Calculated properties

(010)-oriented Cd3 Se2 Te1 surface (Imm2, #44), thickness t = 13.2 Å | HLE17 | calculated minimum direct band gap: 1.652 eV
(111)-oriented cubic magnesium silicide surface, thickness t = 3.7 Å | HSE06@PBE | calculated minimum direct band gap: 1.613 eV [expt.: bulk Mg2Si (Fm-3m): smallest direct gap 2.17 eV]
(11-20)-oriented Cd1 S2 Te3 Zn4 surface (R3m, #160), thickness t = 4.2 Å | HSE | calculated minimum direct band gap: 3.296 eV
MgHf2O5 (Cmcm), (001) surface, 15.5 Å film | HSE06@PBE | calculated minimum direct band gap: 5.426 eV
Br1 Cl5 Cs2 Ge1 (I4mm, #107) | HSE | calculated minimum direct band gap: 3.237 eV
Pb2 Sr1 Te3 (P-3m1, #164) | HSE | calculated minimum direct band gap: 1.714 eV
Ga1 In1 Se2 (C2/m, #12), 2D sheet, 2-layer | PBEsol+D3 | calculated minimum direct band gap: 1.260 eV
(111)-oriented H6 Mg2 Ru1 surface (Fm-3m, #225), thickness t = 7.6 Å | HSE12 | calculated minimum direct band gap: 4.901 eV